α-cristobalite SiO$_2$(101) surface with 4.9 single silanol groups per nm², O atom (bonded to W; one of 2 alike) of intact adsorbed WO2Cl2, coverage = 0.61/nm2 by r²SCAN+rVV10 => d_O-W 1.69 angstrom, height h above the top non-H atom of the adsorbate-free slab 3.3 angstrom
Ir(111) surface with a 1/4 ML (2×2) oxygen overlayer in fcc hollow sites, O atom (bonded to W) of intact adsorbed WOCl4, coverage = 0.98/nm2 by r²SCAN+rVV10 (remark: partly dissociated, with a bond stretched by over 18%; at best metastable, as a reacted form is lower; a bond of the surface opens) => d_O-W 1.69 angstrom, height h above the top non-H atom of the adsorbate-free slab 3.0 angstrom